Calculated properties

r2SCAN run on AgAs4Bi6O20 in P-1 finished: elastic constant (C44) = 51.5 GPa, elastic constant (C55) = 35.6 GPa, elastic constant (C66) = 23.3 GPa, elastic constant (C14) = 5.6 GPa, elastic constant (C15) = -13.3 GPa, elastic constant (C16) = -6.2 GPa
r2SCAN run on N4Sc5Zr in C2/m finished: bulk modulus = 150 GPa
r2SCAN+rVV10 run on Br12EuLa6Os in P-1 finished: mean Bader basin volume (La) = 23.7 Å³, mean Bader basin volume (Eu) = 21.0 Å³, mean Bader basin volume (Os) = 37.1 Å³, mean Bader basin volume (Br) = 42.4 Å³
r2SCAN run on LaZn7 in Immm finished: interband ε2 (0.5 eV) = 65, interband ε2 (0.75 eV) = 66, interband ε2 (1 eV) = 43, interband ε2 (1.25 eV) = 29, interband ε2 (1.5 eV) = 26, interband ε2 (2 eV) = 20
r2SCAN run on Al4AuBa2Ge3 in P-4m2 finished: mean Bader charge (Ba) = 1.22 e, mean Bader charge (Au) = -2.02 e, mean Bader charge (Al) = 1.27 e, mean Bader charge (Ge) = -1.83 e
r2SCAN run on C3NO3Ti8 in R-3m finished: formation energy = -1.85 eV/atom
r2SCAN run on Co2Ni in C2/m finished: shear modulus = 93.0 GPa, Young's modulus = 245 GPa, Poisson ratio = 0.32, density = 9.22 g/cm³, hydrostatic bulk modulus = 225 GPa, universal anisotropy index = 0.35
HSE06 run on Cl8Fe2NiTl in Cm finished: calculated band gap = 1.49 eV
r2SCAN+U run on Ba4HfMn3O12 in R-3m finished: mean Bader charge (Ba) = 1.61 e, mean Bader charge (Mn) = 1.96 e, mean Bader charge (Hf) = 2.66 e, mean Bader charge (O) = -1.25 e
r2SCAN run on Mg2InN in P63/mmc finished: reflectance (450 nm) = 59 %, reflectance (550 nm) = 67 %, reflectance (633 nm) = 69 %, reflectance (650 nm) = 69 %
r2SCAN shifted to the HSE06 gap run on C6N9Pr in Cmcm (remark: 4f levels left out) finished: onset of direct absorption at 1 per μm = 5.23 eV, calculated onset above band gap = 0.37 eV, onset of direct absorption at 10 per μm = 5.52 eV, direct absorption at 589 nm = 0.00 per μm, efficiency of an ideal solar cell 0.5 μm thick by direct absorption = 0.0 %
r2SCAN run on ScPd4Au4 in I4/mmm finished: plasma frequency = 5.22 eV, rms Fermi velocity = 7.02 ×10⁵ m/s, resistivity times mean free path = 14.2 ×10⁻¹⁶ Ω m², lowest plasma frequency = 4.67 eV, highest plasma frequency = 5.48 eV, resistivity times mean free path along best axis = 13.5 ×10⁻¹⁶ Ω m²
r2SCAN run on CaAu2(SO4)4 in C2/m finished: electrons per atom (filled shells, Au 5d) = 8.9, band centre from the valence band top (filled shells, Au 5d) = -3.41 eV, electrons per atom (filled shells, S 3p) = 1.2, band centre from the valence band top (filled shells, S 3p) = -6.20 eV, electrons per atom (filled shells, O 2p) = 4.8, band centre from the valence band top (filled shells, O 2p) = -3.11 eV
r2SCAN run on U3MnSb5 in P63/mcm finished: volume = 25.7 Å³/atom
r2SCAN run on Co3ZnZr4 in Pmm2 finished: resistivity times mean free path along worst axis = 39.6 ×10⁻¹⁶ Ω m²
r2SCAN run on PdPtSn in P63/mmc finished: states at the Fermi level per eV per atom of its element (Pd 4d) = 0.42, states at the Fermi level per eV per atom of its element (Pt 5d) = 0.26, states at the Fermi level per eV per atom of its element (Sn 5s) = 0.068, states at the Fermi level per eV per atom of its element (Sn 5p) = 0.37